alpha-aluminum(III) oxide, Cl incorporated on the O sublattice adjacent to an O vacancy defect, charge 0, spin 1/2, about C1 symmetry, nucleus: Al with 5 O at 1.82 to 2.06 Å, 2.56 Å from the atom with the most spin by HSE06 hybrid DFT (remark: the isotropic part lacks core polarization) => isotropic ²⁷Al HFCC 457 MHz, axial part b of the aluminum-27 hyperfine interaction (A∥ = A$_{iso}$ + 2b) 22.4 MHz
w-aluminium nitride, N vacancy defect, charge 0, spin 1/2, about Cs symmetry, nucleus: Al with 3 N at 1.88 to 1.90 Å, with the most spin by r²SCAN on HSE06 geometries (remark: the isotropic part lacks core polarization) => isotropic ²⁷Al HFCC 207 MHz, axial part b of the aluminum-27 hyperfine interaction (A∥ = A$_{iso}$ + 2b) 15.6 MHz